{"formula": "Dy7 Er4 Mn4 Pb9", "sg": "Cmmm", "xc": "PBE", "cell volume per atom [Å3/atom]": 25.7}
{"formula": "Br2 Cs1 I1 Pb1", "sg": "P4/mmm", "case": "+0.8% (100) biaxial strain", "xc": "PET-OMat-S (machine-learned potential)", "cell volume per atom [Å3/atom]": 46.9}
{"formula": "In1 N1 Ni3", "sg": "Pm-3m", "xc": "PET-OMat-S (machine-learned potential)", "cell volume per atom [Å3/atom]": 11.6}
{"formula": "Co2 Ni2 Pt1", "sg": "R-3m", "xc": "PET-OMat-S (machine-learned potential)", "cell volume per atom [Å3/atom]": 12.1}
{"formula": "ordered AlSe0.5S0.5", "sg": "R3m", "case": "+1.2% (0001) biaxial strain", "xc": "PBE+D3(BJ)", "cell volume per atom [Å3/atom]": 23.3}
{"formula": "Fe6 Ga1 Sn1", "sg": "P-6m2", "case": "pressure: 7.5 GPa", "xc": "PET-OMat-S (machine-learned potential)", "cell volume per atom [Å3/atom]": 11.5}
{"formula": "Ca6 Co1 Ni1 O12 Ti2", "sg": "R32", "xc": "PBEsol", "cell volume per atom [Å3/atom]": 11.6}
{"formula": "ordered Ga0.875In0.125N", "sg": "Cmmm", "xc": "r²SCAN", "cell volume per atom [Å3/atom]": 9.9}
{"formula": "As4 Ga1 Sc1 Y2", "sg": "P3m1", "case": "pressure: 3 GPa", "xc": "PBE", "cell volume per atom [Å3/atom]": 27.0}
{"formula": "ordered In0.5Sc0.5N", "sg": "P3m1", "xc": "SCAN", "cell volume per atom [Å3/atom]": 14.8}
{"formula": "Ga1 Ge2 Sb1 Te5", "sg": "P3m1", "case": "+2.4% strain applied along the [0001] axis", "xc": "rev-vdW-DF2", "cell volume per atom [Å3/atom]": 28.7}
{"formula": "rock-salt germanium carbide", "sg": "Fm-3m", "xc": "r²SCAN", "cell volume per atom [Å3/atom]": 10.3}